Simulation summary

the reaction Ru(C2H5)Cp(CO)2* + O* → Ru(C2H5)(CO)2* + cyclo[CH(O)CHCHCHCH]* on Ru(10-15) was studied in rev-vdW-DF2 (remark: the saddle is only one stage's, and another may be higher; DFT didn't follow the whole path; the saddle is mainly another motion than the bond's breaking), where its breaking Ru-C bond distance at the TS equals 2.41 Å, its d_TS(C-O), forming bond equals 1.43 Å, its magnitude of the imaginary frequency at the transition state in the rigid-slab approximation equals 125 cm-1, its q_ads(TS), net Bader charge equals -1.67 e and its E_ZPE(TS) − E_ZPE(IS) equals -0.01 eV.